ωB97M(2) with measured sublimation enthalpies predicts that the reaction WH2Cp2(g) + 20 O3(g) → W(s) + 10 CO2(g) + 6 H2(g) + 20 O2(g) (remark: the same calculation in ωB97M-V missed its lab check) has a reaction enthalpy at 298 K of -79.35 eV.

ωB97M-V with measured sublimation enthalpies and rev-vdW-DF2's formation energy of the solid predicts that the reaction MoI4(g) + 4 SiH3Cl(g) → MoSi2(s) + 2 SiCl2(g) + 6 H2(g) + 2 I2(g) (remark: this method missed its lab check) has a reaction enthalpy at 298 K of 1.06 eV.